Simulation summary

| Compound | Symmetry | Functional | Result |
|---|---|---|---|
| EuZrP2 | R-3m | r²SCAN | cell volume per atom 21.7 Å3/atom |
| Hf2Pt2Cu2InAl | P-4m2 | r²SCAN | density of states at the Fermi energy 0.36 per eV per atom |
| Cs2CeAg2S4 | C2/m | r²SCAN+rVV10 | CBM effective mass 23.00 m_e |
| V2AuC | R-3m | r²SCAN | average V Bader charge 1.34 e; average Au Bader charge -0.86 e; average C Bader charge -1.83 e |
| Ag2TiV2S6 | C2/m | r²SCAN shifted to the HSE06 gap | RI at 589 nm (almost normal to the bc plane) 2.59; n_b(589 nm) 2.91; 589 nm refractive index for polarization 4° off the c-axis 3.08 |
| RbKNaCl3 | P2_1/m | r²SCAN+rVV10 shifted to the HSE06 gap | photon energy at which the direct absorption coefficient reaches 1 μm⁻¹ 6.23 eV; calculated onset energy in excess of the band gap E_g 0.21 eV; photon energy at which the direct absorption coefficient reaches 10 μm⁻¹ 7.03 eV; direct-transition absorption coefficient α(589 nm) 0.00 per μm; theoretical maximum power conversion efficiency of a 0.5 μm thick solar cell from direct absorption 0.0 % |
| V3O4F2 | Pc | r²SCAN+U | energy above hull (E_hull) 7 meV atom⁻¹; calculated density 4.43 g/cc |
| AgAuSe2 | P21/c | r²SCAN | number of electrons in occupied 4d states per Ag atom 9.8; normalized first moment of the occupied Ag 4d projected density of states about E_F -3.99 eV; number of electrons in occupied 5d states per Au atom 9.3; normalized first moment of the occupied Au 5d projected density of states about E_F -4.70 eV; number of electrons in occupied 4p states per Se atom 4.6; normalized first moment of the occupied Se 4p projected density of states about E_F -3.43 eV |
| ScIrPtGa | Pmmm | r²SCAN | calculated band-gap energy (incl. SOC) 0.00 eV |
| SrZn3Al2 | P6/mmm | r²SCAN | hyperbolic window width 0.00 eV; average interband dielectric loss factor ε″ over the 800–2500 nm band 45 |
| LaCo5Ga7 | Imm2 | r²SCAN | main component V_zz of the EFG tensor at La 7.31 ×10²¹ V/m²; La quadrupolar asymmetry parameter η_Q 0.36; magnitude of the La quadrupole coupling constant 36.4 MHz; maximum lanthanum nuclear quadrupole resonance (NQR) frequency 7.70 MHz |
| Sc6Ir2O | P21/c | r²SCAN | density of states at the Fermi energy 0.72 per eV per atom |
| La3MnInS7 | P6_3 | r²SCAN | bandgap pressure coefficient α_P -10.8 meV/GPa; calculated change in band gap per unit volumetric strain 0.57 eV; calculated dE_g^dir/d ln V 0.49 eV; logarithmic derivative of the magnetic moment with respect to volume 0.15; incompressibility K 53.0 GPa |
| Mg4Ag2Ga | R-3m | r²SCAN | elastic stiffness constant C11 91.3 GPa; elastic stiffness constant C12 44.8 GPa; elastic stiffness constant C13 31.8 GPa; elastic stiffness constant C33 82.7 GPa; elastic stiffness constant C44 19.2 GPa; elastic stiffness constant C14 -12.6 GPa |
| Ra2SbCl | R-3m | r²SCAN+rVV10 | electron mass m* in the basal (ab) plane 0.45 m_e; electron m* (∥ c) 0.40 m_e |
| weberite-type La3TaO7 | Cmcm | r²SCAN | average La Bader charge 2.16 e; average Ta Bader charge 3.01 e; average O Bader charge -1.35 e |
| Sc2ZnIn | P4/mmm | r²SCAN | real part of the relative permittivity at 633 nm -0.04; imaginary part of the dielectric function at 633 nm 21 |
| C12H12BIN8Pb | P-1 | r²SCAN+rVV10 shifted to the HSE06 gap | static refractive index n(0) 1.81; high-frequency dielectric constant ε_∞ 3.27; n(589 nm) 1.85; long-wavelength birefringence 0.070; 589 nm birefringence 0.086; Abbe coefficient 25 |
| C11H18N2O3S2 | P-1 | r²SCAN+rVV10 | density-of-states mass of conduction electrons 3.4 m_e; conduction-band effective DOS at 300 K 1.5e+20 cm⁻³; energy distance from the lowest conduction band to the next 0.14 eV; m_h 32 m_e; density of states effective mass of holes 11 m_e; N_V (300 K) 9.6e+20 cm⁻³ |
| CsCoBr3 | C2/m | r²SCAN+U+rVV10 | hole effective mass along a direction 24° from [101] 1.7 m_e; hole effective mass along b 5.8 m_e; hole effective mass along a direction 14° from [10−1] 15 m_e |
| Na2CuCoF6 | P2_1/c | r²SCAN+U | main component V_zz of the EFG tensor at Na -0.65 ×10²¹ V/m²; Na quadrupolar asymmetry parameter η_Q 0.14; magnitude of the Na quadrupole coupling constant 1.64 MHz; maximum sodium nuclear quadrupole resonance (NQR) frequency 0.821 MHz; main component V_zz of the EFG tensor at Cu 22.9 ×10²¹ V/m²; Cu quadrupolar asymmetry parameter η_Q 0.91 |
| Y4GaS3 | I4/mmm | r²SCAN | avg. Bader vol. (Y) 15.8 Å^3; avg. Bader vol. (Ga) 32.4 Å^3; avg. Bader vol. (S) 27.8 Å^3 |
| MgFe2Rh3 | P4/mmm | r²SCAN | number of electrons in occupied 3d states per Fe atom 6.4; normalized first moment of the occupied Fe 3d projected density of states about E_F -4.04 eV; number of electrons in occupied 4d states per Rh atom 8.5; normalized first moment of the occupied Rh 4d projected density of states about E_F -2.81 eV |
| SrRhCu2 | Pmmn | r²SCAN | ρλ figure of merit along the worst transport axis 65.0 ×10⁻¹⁶ Ω m² |
| La3Mg3Ru2 | C2/m | r²SCAN | reflectance at a wavelength of 450 nm 51 %; reflectance at a wavelength of 550 nm 55 %; reflectance at a wavelength of 633 nm 54 %; reflectance at a wavelength of 650 nm 54 % |
| BaCa2LaNi | P4/mmm | r²SCAN | bare conduction-electron plasma energy E_p 2.41 eV; minimum unscreened ħω_p over polarizations 2.25 eV; lowest-energy plasmon 9.56 eV; plasmonic quality factor −ε_1/ε_2 at 633 nm 0.17; α_s (opaque sample) 43 %; light transmittance τ_v of a 10 nm layer 34 % |
| Ca2Ir3AlSi4 | P-4m2 | r²SCAN | average Ca Bader charge 1.40 e; average Ir Bader charge -2.16 e; average Al Bader charge 1.93 e; average Si Bader charge 0.44 e |
| Sr2YGaCr2O7 | Ima2 | r²SCAN+U | calculated min. direct gap 2.01 eV |
| Sc3Ni4As4 | Immm | r²SCAN | elastic stiffness constant C11 240 GPa; elastic stiffness constant C12 111 GPa; elastic stiffness constant C13 82.0 GPa; elastic stiffness constant C22 192 GPa; elastic stiffness constant C23 84.5 GPa; elastic stiffness constant C33 274 GPa |
| HfPd4Al5 | P4/mmm | r²SCAN | density of states at the Fermi energy 0.35 per eV per atom |
| Ba2(CO3)F2 | Pbcn | r²SCAN | CBM effective mass 1.20 m_e |
| Ag3SnF7 | Cm | r²SCAN | effective hole mass parallel to a 13 m_e; hole effective mass along b 24 m_e |